Computed values

Sr₂Ti₂Bi₂OF₂ (Fmmm), Bi-site Se (Se_{Bi}), on 1 of 8 sublattice sites / HSE12 (remark: doubtful: the cells may differ in a second way, such as a distortion that only some of them made, so their differences needn't come from the stated change) / average DOS within approximately ±0.4 eV of the Fermi level 0.122 states/eV per atom
L12 VCo₃, vanadium-site Pd (Pd_{V}), on 1 of 8 sublattice sites / r²SCAN+rVV10 / average DOS within approximately ±0.4 eV of the Fermi level 1.044 states/eV per atom
Ti₅Si₃N (P6₃/mcm), neutral N antisite on the Si site (N_{Si}), 36-atom supercell / r²SCAN+D3(BJ)-ATM / average DOS within approximately ±0.4 eV of the Fermi level 0.485 states/eV per atom
Co₂Pt₃Cu₃ (R3m) / r2SCAN / average DOS within approximately ±0.4 eV of the Fermi level 0.735 states/eV per atom / spin polarisation near the Fermi level -31.50 % / maximum local spin moment 2.100 μ_B
SrMg₂Ag₂Sn₂ (R3̄m), neutral Mg antisite on the Sr site (Mg_{Sr}), 28-atom supercell / optB88-vdW / average DOS within approximately ±0.4 eV of the Fermi level 0.263 states/eV per atom
rutile IrO₂, Ir-site Sc (Sc_{Ir}), on 1 of 8 sublattice sites / PBEsol / average DOS within approximately ±0.4 eV of the Fermi level 0.472 states/eV per atom
Ag₇Cu₃ (R3̄m) / PBEsol / average DOS within approximately ±0.4 eV of the Fermi level 0.283 states/eV per atom
CoNi₃Cu₂Al₆ (Amm2), neutral missing Ni atom (v_{Ni}) (site 1 of 3), 24-atom supercell / BLYP / average DOS within approximately ±0.4 eV of the Fermi level 0.386 states/eV per atom
Mo3RuN4 (P-6m2), Nb substituting for Mo (site 1 of 4), 5.56% Nb / HISS (remark: doubtful: the cells may differ in a second way, such as a distortion that only some of them made, so their differences needn't come from the stated change) / average DOS within approximately ±0.4 eV of the Fermi level 0.298 states/eV per atom
FeCoPd6 (P4/mmm), Ni substituting for Co, 1 in 4 / r2SCAN / average DOS within approximately ±0.4 eV of the Fermi level 0.836 states/eV per atom / spin polarisation near the Fermi level -47.11 % / net magnetic moment of the simulation cell (spin only) 29.24 μ_B / maximum local spin moment 3.500 μ_B
Y2Cu4GaAl3 (C222), Zn substituting for Al (4-fold site), 1 in 9 / HSE12s / average DOS within approximately ±0.4 eV of the Fermi level 0.425 states/eV per atom
ScCu5 (F-43m) / HSE06 / average DOS within approximately ±0.4 eV of the Fermi level 0.440 states/eV per atom / polycrystalline shear modulus in the Voigt-Reuss-Hill approximation 39.69 GPa / Young's modulus (Voigt–Reuss–Hill average) 106.6 GPa / elastic tensor component C11 163.8 GPa / elastic tensor component C12 88.06 GPa / elastic tensor component C44 40.95 GPa
Ti₂WNi (P4/mmm), neutral missing W atom (v_{W}), 32-atom supercell / PBEsol / average DOS within approximately ±0.4 eV of the Fermi level 0.986 states/eV per atom
TaNb₂ReS₈ (Imm2), S-site Se (Se_{S}) (site 3 of 4), on 1 of 16 sublattice sites / rev-vdW-DF2 (remark: doubtful: the cells may differ in a second way, such as a distortion that only some of them made, so their differences needn't come from the stated change) / average DOS within approximately ±0.4 eV of the Fermi level 0.373 states/eV per atom
Zr₂RuGa₈ (P4/mmm), neutral missing Zr atom (v_{Zr}), 44-atom supercell / HSE06 / average DOS within approximately ±0.4 eV of the Fermi level 0.298 states/eV per atom
Pb₂AsI (R3m) / r2SCAN / average DOS within approximately ±0.4 eV of the Fermi level 0.080 states/eV per atom
V₃CrPt₄ (I4/mmm) / PBEsol (remark: doubtful) / average DOS within approximately ±0.4 eV of the Fermi level 0.854 states/eV per atom / spin polarisation near the Fermi level -0.72 % / maximum local spin moment 1.626 μ_B / energy of mixing ΔE_mix (reference states: VPt and CrPt, both in space group P4/mmm) -18.47 meV atom⁻¹
D0c Pt₃Al, Pt-site W (W_{Pt}) (site 1 of 2), 16.7% W doping / AM05 / average DOS within approximately ±0.4 eV of the Fermi level 0.857 states/eV per atom
AuSn₅Sb₄ (I4/mmm) / BEEF-vdW / average DOS within approximately ±0.4 eV of the Fermi level 0.504 states/eV per atom
Sr₄Au₅Ge₃ (Cm) / r²SCAN+D3(BJ) / average DOS within approximately ±0.4 eV of the Fermi level 0.295 states/eV per atom
TaNbCAs (P3̄m1), As-site Sn (Sn_{As}), on 1 of 8 sublattice sites / r²SCAN+SOC / average DOS within approximately ±0.4 eV of the Fermi level 0.322 states/eV per atom
A15 Ta₃Sn, Ta-site Hf (Hf_{Ta}), on 1 of 24 sublattice sites / PBEsol / average DOS within approximately ±0.4 eV of the Fermi level 1.003 states/eV per atom
Mg₂YAu (F4̄3m) / LDA / average DOS within approximately ±0.4 eV of the Fermi level 0.531 states/eV per atom
PbO₂ (Pnma) / PBEsol / average DOS within approximately ±0.4 eV of the Fermi level 0.582 states/eV per atom